## Ca1 I1 P1 Sr1 (space group R3m)
PBEsol results
shear modulus (VRH average): 20.92 GPa
VRH Young's modulus: 52.09 GPa
c$_{11}$: 68.86 GPa
c$_{12}$: 19.85 GPa